First-principles data

[DFT-r2SCAN] ordered In0.75Ga0.25Te, atomically thin sheet, -0.75% uniaxial strain along the shortest lattice vector: average electron effective mass = 0.20 m0
[DFT-r2SCAN] Al7P4Sb3 [R3], (11-20)-plane biaxial strain: -2%: calculated band gap Eg = 1.31 eV
[DFT (LDA)] Al4NiTi [P-1] (remark: doubtful: it includes the strain energy of another functional's geometry): total energy with respect to the F222-ordered phase = -107.0 meV/atom
[DFT-HSE06] PbZn4S3Se2 [Imm2]: volume = 23.8 Å^3/atom
[DFT-PBEsol] beta-molybdenum monoboride [Cmcm], +1.6% [010] uniaxial strain, lateral dimensions fixed: calculated band gap Eg = 0.00 eV; vs experiment: unstrained MoB (β, Cmcm): band gap = 0 eV (metallic, no gap)
[r2SCAN0] Cd2MgSSe2 [P3m1]: calculated band gap Eg = 2.14 eV
[DFT-PBEsol] Ca2ScAgS4 [P2/m], +1.2% uniaxial strain along [100]: orientationally averaged effective hole mass (harmonic average) = 0.529 m0, ΔE vs. the undeformed cell = 0.780 meV/atom, uniaxial stress σ (positive in tension) = 1.099 GPa
[DFT-PBEsol] NbW7 [P4/mmm], 12 GPa: density of electronic states g(E) within roughly 0.2 eV on either side of the Fermi level = 0.370 states/eV per atom
[MACE-MPA-0 (machine-learned potential)] GeNbSiZr [Pmmm]: B0 = 139 GPa
[DFT-PBEsol] Ba2LaTaO6 [P21/c], -1.2% biaxial strain in the (010) plane: ΔE vs. the undeformed cell = 3.400 meV/atom, mean in-plane stress σ∥ (positive = tensile) = -2.740 GPa
[DFT (LDA)] BiMnO4 [I41/amd], 90° spiral spin structure: magnetization M = 0.00 μB per atom
[DFT-PBEsol] Al4InN8Sb3 [R3m]: volume = 13.9 Å^3/atom
[DFT-r2SCAN] Heusler AlCo2Nb: volume = 13.1 Å^3/atom
[r2SCAN+D3(BJ)] Hf2S10Sn3 [P-3m1]: volume = 22.6 Å^3/atom
[DFT-PBEsol] BeCd2HgMg2S6 [Pm]: volume = 22.1 Å^3/atom
[DFT-r2SCAN] CuGe4Se3Te2 [I4mm]: ρ_calc = 6.048 g cm⁻³, mean nearest-neighbour (NN) spacing = 2.604 angstrom, unit-cell parameter a = 3.996 angstrom, cell parameter along the c axis = 29.09 angstrom, average distance from the Cu site to its 6 nearest neighbors = 2.799 angstrom
[DFT-PBEsol] FePSe [Immm], in the TiPSe lattice: mean nearest-neighbour (NN) spacing = 2.477 angstrom, average distance from the Fe site to its 9 nearest neighbors = 2.567 angstrom
[GW (G₀W₀@r2SCAN)] ClFPb, atomically thin sheet: calculated minimum direct band gap = 6.582 eV
[PET-OMat-S (machine-learned potential)] Fe4MnNi15 [P4/mmm]: elastic stiffness c44 = 133.8 GPa, ν (Hill average) = 0.260, speed of sound (longitudinal, polycrystalline) = 5.789 km/s, polycrystalline transverse sound velocity = 3.295 km/s, Debye temperature from elastic constants = 489.4 K
[r2SCAN+rVV10] rutile-type ruthenium dioxide: density of electronic states g(E) within roughly 0.2 eV on either side of the Fermi level = 0.510 states/eV per atom
[DFT-PBEsol] Co5Zr [F-43m]: E_form = -0.15 eV per atom
[PET-MAD-S 1.6 (machine-learned potential)] Si2Sn [P6/mmm] (remark: doubtful: it relaxed to a cell whose proportions differ from the given one's by over 8%): E_form = 0.61 eV per atom
[DFT-r2SCAN] WNi2 [Cmcm], +1% biaxial strain in the (001) plane: longest center-to-vertex distance in the W coordination polyhedron = 2.630 angstrom, strain perpendicular to the (001) plane = -0.665 %
[DFT-r2SCAN] Co2AlGe [Fm-3m]: Debye temperature from elastic constants = 517.0 K